rSCAN gives a two-dimensional (2D) nanosheet of Mo2SeSTe2 (remark: doubtful: it includes the strain energy of another functional's geometry) a ΔE_mix vs. isostructural 2D MoSTe and 2D MoSeTe of -2.860 meV atom⁻¹.